Computed values

[r2SCAN] orthorhombic Be₂Cd₂SeTe₃ (Fmm2, No. 42): E_f = -0.52 eV/atom
[r2SCAN] monoclinic Ba₂GeO₆Pb (P2₁, No. 4): calculated band gap = 2.13 eV
[rVV10] trigonal Ge₁₂Si₃Sn (P3m1, No. 156): calculated band gap = 0.00 eV
[BEEF-vdW] Pt5Au (P4/mmm), +2.4% biaxial strain in the (001) plane: atomic volume = 16.5 Å³ per atom
[TASK] tetragonal NbO₅V (P4/nmm, No. 129) (remark: doubtful): electron effective mass m* = 0.95 mₑ
[rSCAN] cubic CuInNiTi (F4̄3m, No. 216): electronic DOS in a window of about ±0.2 eV centered on the Fermi energy = 0.480 states/eV per atom, average vF = 3.375 10⁵ m/s
[HISS] orthorhombic Ba₂BiCaNa₃P₂ (Amm2, No. 38): calculated minimum direct band gap = 1.548 eV
[PBEsol] triclinic Mo₁₀TaTi (P1̄, No. 2): electronic DOS in a window of about ±0.4 eV centered on the Fermi energy = 0.543 states/eV per atom